DFT results

According to DFT (PBEsol), hexagonal TiMo3C4 [P-6m2] has a density of 7.731 g/cm^3, an average nearest-neighbor distance of 2.168 Å, an a of 2.911 Å, a c lattice constant of 11.23 Å and an average nearest-neighbor distance around C (CN = 6) of 2.190 Å.
According to DFT (PBE), ScInGa2O6 [Cm] has a density of 5.234 g/cm^3, an average nearest-neighbor distance of 1.917 Å, an a of 13.11 Å, a lattice parameter b of 3.232 Å, a c lattice constant of 6.056 Å and a conventional unit cell angle β of 102.2 deg.
At the DFT (PBE) level, Hf3TiSi8 [C222] shows a density of 7.099 g/cm^3, an average nearest-neighbor distance of 2.608 Å, an a of 8.553 Å, a lattice parameter b of 8.841 Å, a c lattice constant of 4.999 Å and an average nearest-neighbor distance around Ti (CN = 10) of 2.754 Å.
At the DFT (PBE) level, NaLiTa2O6 [R3] shows a density of 6.931 g/cm^3, an average nearest-neighbor distance of 2.001 Å, an a of 5.398 Å, a c lattice constant of 13.89 Å and an average nearest-neighbor distance around Ta (CN = 3) of 1.932 Å.
At the DFT (PBE) level, monoclinic GeSn4SiN8 [Pm] shows a density of 5.368 g/cm^3, an average nearest-neighbor distance of 1.907 Å, an a of 8.581 Å, a lattice parameter b of 3.303 Å, a c lattice constant of 8.611 Å and a conventional unit cell angle β of 119.4 deg.
According to DFT (PBEsol), monoclinic Ga4AlIn3P8 [Pm] has a density of 4.234 g/cm^3, an average nearest-neighbor distance of 2.395 Å, an a of 7.924 Å, a lattice parameter b of 3.958 Å, a c lattice constant of 11.23 Å and a conventional unit cell angle β of 90.03 deg.
At the rev-vdW-DF2 level, monoclinic SnGeSb4Te5S3 [Cm] shows a density of 5.703 g/cm^3, an average nearest-neighbor distance of 2.799 Å, an a of 27.75 Å, a lattice parameter b of 4.175 Å, a c lattice constant of 7.112 Å and a conventional unit cell angle β of 93.31 deg.
At the DFT (PBE) level, orthorhombic Ta2W2CN3 [Fmm2] shows a density of 15.21 g/cm^3, an average nearest-neighbor distance of 2.212 Å, an a of 5.734 Å, a lattice parameter b of 5.872 Å, a c lattice constant of 10.16 Å and an average nearest-neighbor distance around N (CN = 6) of 2.220 Å.
According to DFT (PBE), orthorhombic Ta2W2C3N [Fmm2] has a density of 14.84 g/cm^3, an average nearest-neighbor distance of 2.213 Å, an a of 5.735 Å, a lattice parameter b of 5.926 Å, a c lattice constant of 10.27 Å and an average nearest-neighbor distance around N (CN = 6) of 2.234 Å.
At the DFT (PBEsol) level, orthorhombic Ag2AuIn [F222] shows a density of 12.34 g/cm^3, an average nearest-neighbor distance of 2.914 Å, an average nearest-neighbor distance around Au (CN = 12) of 2.928 Å and an average nearest-neighbor distance around Ag (CN = 12) of 2.928 Å.
At the DFT (PBE) level, orthorhombic BaSrHfZrO6 [Pmmm] shows a density of 6.678 g/cm^3, an average nearest-neighbor distance of 2.260 Å, an a of 4.186 Å, a lattice parameter b of 5.922 Å, a c lattice constant of 5.925 Å and an average nearest-neighbor distance around Ba (CN = 12) of 2.973 Å.
At the DFT (PBEsol) level, monoclinic Cs4Pb4Br11Cl [Pm] shows a density of 5.190 g/cm^3, an average nearest-neighbor distance of 3.076 Å, an a of 9.655 Å, a lattice parameter b of 4.539 Å, a c lattice constant of 16.61 Å and a conventional unit cell angle β of 90.10 deg.
According to r2SCAN meta-GGA, KPb2 [Fd-3m] (remark: doubtful: the k-mesh, or the interpolation on it, may be too coarse) has a density of 7.199 g/cm^3, an average nearest-neighbor distance of 3.523 Å, an a of 9.424 Å and an average nearest-neighbor distance around Pb (CN = 6) of 3.332 Å.
At the DFT (PBEsol) level, HfTiNb2O8 [Cm] shows a density of 6.023 g/cm^3, an average nearest-neighbor distance of 1.974 Å, an a of 10.30 Å, a lattice parameter b of 4.039 Å, a c lattice constant of 7.714 Å and a conventional unit cell angle β of 111.9 deg.
At the DFT (PBE) level, orthorhombic V4Co2Ni2SiGe3 [Fmm2] shows a density of 6.752 g/cm^3, an average nearest-neighbor distance of 2.358 Å, an a of 7.803 Å, a lattice parameter b of 7.807 Å, a c lattice constant of 11.06 Å and an average nearest-neighbor distance around Si (CN = 4) of 2.345 Å.
At the DFT (PBEsol) level, tetragonal HfGeSi4N8 [I-4] shows a density of 5.228 g/cm^3, an average nearest-neighbor distance of 1.772 Å, an a of 6.764 Å, a c lattice constant of 6.602 Å, an average nearest-neighbor distance around Ge (CN = 4) of 1.904 Å and an average nearest-neighbor distance around Hf (CN = 4) of 2.005 Å.
According to DFT (PBEsol), In3GaN4 [P-43m] has a density of 6.785 g/cm^3, an average nearest-neighbor distance of 2.042 Å, an a of 4.864 Å, an average nearest-neighbor distance around In (CN = 4) of 2.154 Å and an average nearest-neighbor distance around Ga (CN = 4) of 1.974 Å.
According to r2SCAN meta-GGA, AuAg9InBi [Amm2] has a density of 11.00 g/cm^3, an average nearest-neighbor distance of 2.914 Å, an a of 4.110 Å, a lattice parameter b of 6.029 Å, a c lattice constant of 18.17 Å and an average nearest-neighbor distance around In (CN = 12) of 2.965 Å.
At the DFT (PBEsol) level, monoclinic ordered Hf0.5Ti0.5O2 [P2_1/m] shows a density of 4.375 g/cm^3, an average nearest-neighbor distance of 1.881 Å, an a of 6.177 Å, a lattice parameter b of 3.850 Å, a c lattice constant of 9.271 Å and a conventional unit cell angle β of 91.33 deg. When Hf0.5Ti0.5O2 (Pbcn) is measured, the density is 7.21 g/cm³.
At the DFT (PBE) level, tetragonal BaSrScNbO6 [P4/nmm] shows a density of 5.446 g/cm^3, an average nearest-neighbor distance of 2.167 Å, an a of 5.810 Å, a c lattice constant of 8.288 Å, an average nearest-neighbor distance around Ba (CN = 12) of 2.917 Å and an average nearest-neighbor distance around Sr (CN = 12) of 2.929 Å.
According to DFT (PBEsol), tetragonal ordered Zr0.75Ti0.25O2 [I-42m] has a density of 5.694 g/cm^3, an average nearest-neighbor distance of 1.980 Å, an a of 5.025 Å, a c lattice constant of 10.38 Å, an average nearest-neighbor distance around Zr (CN = 4) of 2.098 Å and an average nearest-neighbor distance around Ti (CN = 4) of 1.854 Å.
At the DFT (PBE) level, rhombohedral InAlO3 [R3c] shows a density of 5.977 g/cm^3, an average nearest-neighbor distance of 1.951 Å, an a of 5.199 Å, a c lattice constant of 13.52 Å and an average nearest-neighbor distance around In (CN = 6) of 2.214 Å.
At the DFT (PBE) level, orthorhombic Au2SiP2 [Cmcm] shows a density of 7.963 g/cm^3, an average nearest-neighbor distance of 2.317 Å, an a of 3.156 Å, a lattice parameter b of 11.35 Å, a c lattice constant of 11.27 Å and an average nearest-neighbor distance around Si (CN = 9) of 3.210 Å.
According to r2SCAN+D3(BJ), monoclinic HfZrMo2S8 [Pm] has a density of 5.024 g/cm^3, an average nearest-neighbor distance of 2.477 Å, an a of 5.809 Å, a lattice parameter b of 3.352 Å, a c lattice constant of 12.34 Å and a conventional unit cell angle β of 99.03 deg.